First-principles data

r²SCAN predicts that barium strontium cadmium telluride (BaSr₂CdTe₄) (P2/m) has a vt (polycrystal) of 1.491 km/s and a Debye temperature from elastic wave velocities of 149.3 K. GGA-PBEsol predicts that cesium potassium indium chloride (Cs₂KInCl₄) (Cm) has a vt (polycrystal) of 1.230 km/s and a Debye temperature from elastic wave velocities of 123.6 K. r²SCAN predicts that Al₈P₅Bi₃ (Amm2) has a vt (polycrystal) of 3.025 km/s and a Debye temperature from elastic wave velocities of 345.7 K. r²SCAN predicts that intermetallic VIr₄Fe₃ (I4/mmm) (remark: not the ground state; doubtful) has a vt (polycrystal) of 2.526 km/s and a Debye temperature from elastic wave velocities of 353.9 K. r²SCAN predicts that PuIr3B2 (P6/mmm) has a vt (polycrystal) of 2.915 km/s and a Debye temperature from elastic wave velocities of 405.6 K. GGA-PBEsol predicts that intermetallic NbCoNiCu (Pmmm) has a vt (polycrystal) of 2.404 km/s and a Debye temperature from elastic wave velocities of 351.5 K. MACE-MPA-0 (machine-learned potential) gives Cu3AgO4 (Cmmm) a vt (polycrystal) of 1.803 km/s and a Debye temperature from elastic wave velocities of 265.7 K. SevenNet-l3i5 (machine-learned potential) predicts that rubidium potassium phosphide (RbK₂P) (Pm3̄m) has a vt (polycrystal) of 1.432 km/s and a Debye temperature from elastic wave velocities of 138.8 K.